## CoCu$_{5}$Pd$_{3}$ in Imm2, No. 44
r²SCAN-L results
density of states within about 0.4 eV of the Fermi level: 0.532 states/eV per atom
spin polarisation near the Fermi level: -35.29 %
largest spin moment on one atom: 1.785 μB

## As$_{2}$LaO$_{8}$Sr in I$\bar{4}$, No. 82, substitutional Si impurity at the As site (site 1 of 2), substitution level 1/4
DFT-r2SCAN results
density of states within about 0.4 eV of the Fermi level: 0.729 states/eV per atom

## Ga$_{7}$LaZn$_{5}$ in C2, No. 5, neutral La antisite on the Ga site (next to 7 Ga, 1 La and 6 Zn), supercell size: 26 atoms
DFT-r2SCAN results
density of states within about 0.4 eV of the Fermi level: 0.363 states/eV per atom

## AuLa$_{2}$Sb$_{4}$ in P$\bar{4}$m2, No. 115
DFT-PBEsol results
density of states within about 0.4 eV of the Fermi level: 0.463 states/eV per atom
shear modulus (Hill average): 32.58 GPa
Young's modulus (Hill average): 84.37 GPa
elastic constant C11: 112.2 GPa
elastic constant C12: 62.97 GPa
elastic constant C13: 47.30 GPa

## Mg$_{2}$Pt$_{3}$Zr in P$\bar{3}$m1, No. 164, substitutional In impurity at the Mg site (site 3 of 3), substitution level 1/12
DFT-r2SCAN results
density of states within about 0.4 eV of the Fermi level: 0.453 states/eV per atom

## Au$_{3}$Mn$_{2}$Pd in Cmmm, No. 65, neutral vacant Mn site, supercell size: 36 atoms
DFT-r2SCAN results
density of states within about 0.4 eV of the Fermi level: 0.358 states/eV per atom
spin polarisation near the Fermi level: -1.38 %
net spin moment of the cell: 4.564 μB
largest spin moment on one atom: 4.415 μB

## BCaRu$_{2}$Zn$_{2}$ in P4/mmm, No. 123
DFT-r2SCAN results
density of states within about 0.4 eV of the Fermi level: 0.597 states/eV per atom

## C$_{4}$Hf$_{6}$N$_{3}$Nb in Cm, No. 8, neutral vacant C site (site 3 of 4), supercell size: 42 atoms
DFT-r2SCAN results
density of states within about 0.4 eV of the Fermi level: 0.225 states/eV per atom

## Co$_{3}$RuSi$_{8}$ in Fmmm, No. 69, neutral vacant Co site (site 1 of 2), supercell size: 24 atoms
r²SCAN+rVV10 results
density of states within about 0.4 eV of the Fermi level: 0.368 states/eV per atom

## Mo$_{3}$Ta$_{2}$ in I4/mmm, No. 139, substitutional Re impurity at the Mo site (14-fold site), substitution level 1/15
HISS results
density of states within about 0.4 eV of the Fermi level: 0.419 states/eV per atom

## AuGaZr$_{6}$ in Pm$\bar{3}$, No. 200, neutral vacant Ga site, supercell size: 32 atoms
r²SCAN+D3(BJ)-ATM results
density of states within about 0.4 eV of the Fermi level: 0.953 states/eV per atom

## Bi$_{3}$Pu$_{4}$Sb in Pm$\bar{3}$m, No. 221
DFT-PBEsol results
density of states within about 0.4 eV of the Fermi level: 3.772 states/eV per atom
spin polarisation near the Fermi level: 92.95 %
highest zone-centre vibration of the computed cell: 125.3 cm⁻¹
largest spin moment on one atom: 4.921 μB
energy of mixing from PuBi and PuSb in the Fm-3m structure: 4.823 meV/atom